Compound  Symmetry  System  Theory  Remark  Result  measured
PtCu4  R-3m  (10-11) surface, 4.5 Å film  revPBE  doubtful: it includes the strain energy of another functional's geometry  surface energy per unit area 1.73 J/m^2  -
MnAl  P4/mmm  (110) surface, 11.6 Å film  DFT (LDA)  -  work function Φ 4.72 eV  -
CuPt-ordered InAlP2 (11-20) surface  -  t_film = 10.1 Å  WC  doubtful: it includes the strain energy of another functional's geometry  surface energy per unit area 0.79 J/m^2  -
RuRh5 (100) surface  C2/m  t_film = 11.3 Å  DFT-PBE  -  density of states within about 0.2 eV of the Fermi energy 1.252 states/eV per atom  -
In2TeSe  Cm  -  HSE06@PBE  -  computed lowest direct bandgap 0.860 eV  -
KYS2  R-3m  arsenic substituting for sulfur (As(S)), doped with 7.14% arsenic  DFT-r2SCAN  -  unit-cell parameter a 4.075 Å; c 21.89 Å; average bond length at the dopant site (3 nearest neighbors) 2.880 Å; volumetric strain based on volume per atom 1.365 %  -
rhombohedral molybdenum disulfide  -  sheet, 3-layer-thick film  HSE06@PBE  doubtful  electron affinity χ 3.84 eV  MoS2 (P63/mmc): electron affinity 4 eV
Ge2SSe  Pmc21  sheet, 4 layers  GLLB-SC  -  orientationally averaged effective hole mass (harmonic average) 0.470 m₀  -
LaZnSbO  P4/nmm  nitrogen substituting for oxygen (N(O)), 1 out of 8  DFT-PBE  -  computed energy gap between occupied and unoccupied states 0.000 eV  -
Cd2MgZnTe4  I-4  -  DFT-PBEsol  -  average volume per atom 32.1 Å³ per atom  -
indium monotelluride  R3m  sheet, layer count 1  vdW-DF-cx  -  ionization energy 5.57 eV  -
GeSiO4  P21  (001) surface, 7.1 Å film  HSE06@PBE  -  ionization energy 9.51 eV  -
W2MoSi6 (100) surface  Fmmm  t_film = 4.5 Å  DFT-r2SCAN  -  mean nearest-neighbor separation 2.531 Å; geometric slab thickness excluding atomic radii 2.689 Å; closest atom–atom distance 2.447 Å  -
digallium pentatelluride (100) surface  I4/m  t_film = 7.9 Å  SevenNet-l3i5 (machine-learned potential)  -  surface energy per unit area 0.08 J/m^2  -
MnFePdNi  P4mm  -  DFT-PBEsol  -  average volume per atom 12.6 Å³ per atom  -
3C-silicon carbide (110) surface  -  film thickness: 7.7 Å, termination: H  PET-MAD-S 1.6 (machine-learned potential)  -  surface formation energy with respect to the bulk and H2 molecules 0.072 J/m^2  -
Mg4ZnO5  Immm  -  DFT-PBEsol  -  static dielectric constant 12.2  -
GaAlAs2  P3m1  Ge substituting for Al (site 2 of 3), 8.33% Ge  DFT-r2SCAN  doubtful: the moment doesn't fit the electron count, so bands are partly filled on this k-mesh  computed max. energy gap near EF 0.212 eV; computed energy gap between occupied and unoccupied states 0.000 eV  -
PtNiGeSi (100) surface  Pmn21  t_film = 5.3 Å  DFT-r2SCAN  -  N(EF) 0.458 states/eV per atom  -
ZrSiC2 (11-20) surface  P63mc  t_film = 8.2 Å  revPBE  -  electron affinity χ 2.36 eV  -
strontium hydride  -  (111) film, approximately 10 Å thick, with Br on the outermost H sites  DFT-HSE06  -  electron affinity χ 4.32 eV  -
cadmium chloride (001) surface  Pnnm  t_film = 3.9 Å  DFT (LDA)  -  ionization energy 8.04 eV  -
cubic Laves phase HfZn2  -  niobium substituting for hafnium (Nb(Hf)), 1 out of 8  DFT-r2SCAN  doubtful: it includes the strain energy of another functional's geometry  substitutional energy 0.17 eV  -
Au3Ag3Sn2  Amm2  neutral Au-on-Sn antisite (site 1 of 2), 32-atom cell, from the pure elements  PET-OMAD-S (machine-learned potential)  -  formation energy 0.24 eV  -
SnTi2O6  C2  antimony substituting for titanium (Sb(Ti)), 1 out of 8  DFT-PBEsol  -  cell spin magnetic moment 1 Bohr magnetons; highest spin magnetic moment among all atomic sites 0.148 Bohr magnetons  -
beta-tungsten (001) surface  -  t_film = 3.1 Å  PET-MAD-S 1.6 (machine-learned potential)  -  surface energy per unit area 3.62 J/m^2  W (Im-3m): mean surface energy 2.9 J/m² (crystal-vapour)
Ti2Pt2AlAs (100) surface  Pmn21  t_film = 5.8 Å  DFT-PBEsol  -  mean nearest-neighbor separation 2.518 Å; closest atom–atom distance 2.432 Å  -
Ga5As4Sb (11-20) surface  R3m  t_film = 8.3 Å  DFT-PBE  -  ionization energy 4.85 eV  -
Hf4Nb2CN5  P-3m1  -  rSCAN  -  density of states within about 0.4 eV of the Fermi energy 0.223 states/eV per atom  -
strontium cerate  P3m1  -  DFT-PBE  doubtful  closest atom–atom distance 2.146 Å  -
Ba3HfO5  I4/mcm  -  DFT-PBE  -  me* 0.40 m₀  -
strontium carbonate (110) surface  Pnma  t_film = 11.2 Å  revPBE  doubtful: it includes the strain energy of another functional's geometry  surface energy per unit area 0.46 J/m^2  -